Calculations on an ordered monolayer of the alcohol C10H5F17O (R-OH → RO* + H*, R = 1H,1H,2H,2H-perfluorodecyl, H* on a surface anion) on rutile SnO₂, clean (110) surface (1.86 molecules per nm², 2 per cell) with r2SCAN+rVV10 on rev-vdW-DF2 geometries (remark: this kind of calculation missed its lab check; sensitive to the slab's thickness; such changes were mostly too negative) yield a change in work function on coating (the step in the vacuum level, with no band bending) of -1.00 eV.
Calculations on an ordered monolayer of the thiol C7H8S (R-SH → RS* + ½ H2, R = benzyl) on pristine NiAl(110) (4.33 molecules per nm², 2 per cell) with BEEF-vdW on rev-vdW-DF2 geometries (remark: this kind of calculation missed its lab check; such changes were mostly too negative) yield a change in work function on coating of -1.28 eV.
With r2SCAN+rVV10 on rev-vdW-DF2 geometries, we obtain for an ordered monolayer of the thiol C10H5F17S (R-SH → RS* + H*, R = 1H,1H,2H,2H-perfluorodecyl, H* on a surface anion) on bare hex-La₂O₃(0001) (2.99 molecules per nm², 2 per cell) (remark: this kind of calculation missed its lab check; such changes were mostly too negative; includes a rearrangement of the surface) a change in work function on coating (the step in the vacuum level, with no band bending) of 1.25 eV.
With r2SCAN+rVV10 on rev-vdW-DF2 geometries, we obtain for an ordered monolayer of the alcohol C8H18O (R-OH → RO* + H*, R = octyl, H* on a surface anion) on bare tetragonal SrTiO3(001), SrO-ended (4.95 molecules per nm², 3 per cell) (remark: this kind of calculation missed its lab check; such changes were mostly too negative) a change in work function on coating (the step in the vacuum level, with no band bending) of 2.08 eV.
With BEEF-vdW on rev-vdW-DF2 geometries, we obtain for an ordered monolayer of the thiol C12H26S (R-SH → RS* + ½ H2, R = dodecyl) on bare θ-TaN(0001), ending in Ta (5.38 molecules per nm², 2 per cell) (remark: this kind of calculation missed its lab check; such changes were mostly too negative) a change in work function on coating of -2.44 eV.
Calculations on an ordered monolayer of the phosphonic acid C6H2F5O3P (R-PO(OH)2 → RPO3H* + ½ H2, R = pentafluorophenyl) on bare W(110) (2.83 molecules per nm², 1 per cell) with BEEF-vdW on rev-vdW-DF2 geometries (remark: this kind of calculation missed its lab check; such changes were mostly too negative) yield a change in work function on coating of -0.97 eV.
With BEEF-vdW on rev-vdW-DF2 geometries, we obtain for an ordered monolayer of the phosphonic acid C8H19O3P (R-PO(OH)2 → RPO3* + H2, R = octyl) on bare Al(111) (4.84 molecules per nm², 1 per cell) (remark: this kind of calculation missed its lab check; such changes were mostly too negative; a thicker slab binds a little more weakly; the molecules pull a cation off the surface, and may etch it) a change in work function on coating of -1.75 eV.
Calculations on an ordered monolayer of the amine C10H6F17N (R-NH2 → RNH2*, R = 1H,1H,2H,2H-perfluorodecyl) on bare Au(111) substrate (3.43 molecules per nm², 1 per cell) with r2SCAN+rVV10 on rev-vdW-DF2 geometries (remark: this kind of calculation missed its lab check; such changes were mostly too negative; without the herringbone reconstruction) yield a change in work function on coating of -0.94 eV.
Calculations on an ordered monolayer of the thiol C11H25NS (R-SH → RS* + ½ H2, R = 11-aminoundecyl) on bare Cu(100) substrate (4.51 molecules per nm², 2 per cell) with BEEF-vdW on rev-vdW-DF2 geometries (remark: this kind of calculation missed its lab check; without the metal adatoms that real thiolates bind; such changes were mostly too negative) yield a change in work function on coating of -2.00 eV.
With rev-vdW-DF2, we obtain for an ordered monolayer of the phosphonic acid C4H11O3P (R-PO(OH)2 → RPO3* + H2, R = butyl) on bare Pt(111) (5 molecules per nm², 1 per cell) (remark: this kind of calculation missed its lab check; such changes were mostly too negative) a change in work function on coating of -1.79 eV.
With optB88-vdW on rev-vdW-DF2 geometries, we obtain for an ordered monolayer of the thiol C11H24S (R-SH → RS* + H*, R = undecyl, H* on a surface anion) on bare AlN(10-10) (2.59 molecules per nm², 2 per cell) (remark: this kind of calculation missed its lab check; such changes were mostly too negative) a change in work function on coating (the step in the vacuum level, with no band bending) of -0.83 eV.
Calculations on an ordered monolayer of the amine C6H7N (R-NH2 → RNH2*, R = phenyl) on rutile GeO₂, clean (110) surface (3.74 molecules per nm², 2 per cell) with r2SCAN+rVV10 on rev-vdW-DF2 geometries (remark: this kind of calculation missed its lab check; sensitive to the slab's thickness; such changes were mostly too negative; not every molecule is bonded to the surface) yield a change in work function on coating (the step in the vacuum level, with no band bending) of -2.89 eV.
Calculations on an ordered monolayer of the amine C6H7N (R-NH2 → RNH2*, R = phenyl) on bare Re(0001) substrate (4.36 molecules per nm², 2 per cell) with rev-vdW-DF2 (remark: this kind of calculation missed its lab check; such changes were mostly too negative; not every molecule is bonded to the surface) yield a change in work function on coating of -1.79 eV.
Calculations on an ordered monolayer of the phosphonic acid C18H39O3P (R-PO(OH)2 → RPO3H* + ½ H2, R = octadecyl) on pristine TiN(100) (3.74 molecules per nm², 1 per cell) with r2SCAN+rVV10 on rev-vdW-DF2 geometries (remark: this kind of calculation missed its lab check; such changes were mostly too negative) yield a change in work function on coating of 0.51 eV.
Calculations on an ordered monolayer of the alcohol C4H10O (R-OH → RO* + H*, R = butyl, H* on a surface anion) on unpassivated (101̄0) face of wurtzite ZnO (3.98 molecules per nm², 2 per cell) with rev-vdW-DF2 (remark: this kind of calculation missed its lab check; such changes were mostly too negative; protons moved, so the layer isn't quite the equation's product) yield a change in work function on coating (the step in the vacuum level, with no band bending) of -0.98 eV.
Calculations on an ordered monolayer of the amine C12H27N (R-NH2 → RNH2*, R = dodecyl) on bare Ag(111) substrate (4.63 molecules per nm², 1 per cell) with BEEF-vdW on rev-vdW-DF2 geometries (remark: this kind of calculation missed its lab check; such changes were mostly too negative) yield a change in work function on coating of -2.36 eV.
Calculations on an ordered monolayer of the thiol C11H25NS (R-SH → RS* + ½ H2, R = 11-aminoundecyl) on bare Rh(111) substrate (4.6 molecules per nm², 2 per cell) with rev-vdW-DF2 (remark: this kind of calculation missed its lab check; such changes were mostly too negative) yield a change in work function on coating of -2.46 eV.
Calculations on an ordered monolayer of the sulfonic acid C18H38O3S (R-SO3H → RSO3* + H*, R = octadecyl, H* on a surface anion) on clean α-Al₂O₃(11̄02) surface (2.74 molecules per nm², 2 per cell) with optB88-vdW on rev-vdW-DF2 geometries (remark: this kind of calculation missed its lab check; such changes were mostly too negative) yield a change in work function on coating (the step in the vacuum level, with no band bending) of -0.83 eV.
Calculations on an ordered monolayer of the thiol C12H23F3S (R-SH → RS* + H*, R = 12,12,12-trifluorododecyl, H* on a surface anion) on rutile TiO₂, clean (110) surface (2.61 molecules per nm², 1 per cell) with rev-vdW-DF2 (remark: this kind of calculation missed its lab check; sensitive to the slab's thickness; such changes were mostly too negative) yield a change in work function on coating (the step in the vacuum level, with no band bending) of -0.34 eV.
Calculations on an ordered monolayer of the thiol C11H25NS (R-SH → RS* + H*, R = 11-aminoundecyl, H* on a surface anion) on bare GaN(10-10) (4.06 molecules per nm², 2 per cell) with rev-vdW-DF2 (remark: this kind of calculation missed its lab check; such changes were mostly too negative) yield a change in work function on coating (the step in the vacuum level, with no band bending) of -1.03 eV.
Calculations on an ordered monolayer of the phosphonic acid C11H23O3P (R-PO(OH)2 → RPO3H* + ½ H2, R = undec-10-enyl) on bare Ni(111) substrate (3.85 molecules per nm², 1 per cell) with rev-vdW-DF2 (remark: this kind of calculation missed its lab check; such changes were mostly too negative) yield a change in work function on coating of -0.87 eV.